Calculated properties

Formula  Symmetry  Theory  Modulus of rigidity (G) [GPa]  Elastic modulus (E) [GPa]
ZrCa$_2$O$_4$  P4$_1$22  DFT (r2SCAN)  45  120
La4Co2Sn5  C2/m  DFT (r2SCAN)  36  91
Sr5Ge2Bi  I4/mcm  DFT (PBEsol)  23  56
Bi$_2$La$_2$Ca  I4/mmm  DFT (r2SCAN)  25  63
pyrite-type GeN$_2$  -  DFT (r2SCAN)  250  574
potassium tetratitanate  C2/m  DFT (r2SCAN)  38  98
Bi$_3$Se$_2$S  P$\bar{3}$m1  r2SCAN+D4  17  44
YLa$_2$Sb$_2$  P4/mbm  DFT (PBEsol)  34  87
Al$_2$Y$_5$Te$_2$  Cmce  DFT (r2SCAN)  34  87
In$_4$GeSe$_4$  Pa$\bar{3}$  r2SCAN+rVV10  17  43
grumiplucite (Bi2HgS4)  C2/m  r2SCAN+rVV10  15  39
stannite-type copper zinc silicon selenide  -  DFT (r2SCAN)  31  82